First-principles data

1. low-cristobalite SiO$_{2}$ (101) facet terminated by single silanols at 4.9/nm², Cl atom (in Cl3HfMgO; bonded to Hf; accepting an H bond from O; one of 2 alike) of the adsorbed product of the step Mg-O-H* + HfCl4 → Mg-O-HfCl3* + HCl (earlier: MgCp2 binds at O-H and loses Cp as CpH, then H2O replaces the grafted group's Cp with OH, releasing CpH), adsorbed at a surface density of 0.61 × 10¹⁴ per cm²: PBEsol ΔSCF on r2SCAN+rVV10 geometries (remark: not checked against measurements; the product may have lower forms) ΔE$_{B}$(Cl 2p3/2) relative to Hf-bonded Cl in HfCl$_{4}$ gas -1.02 eV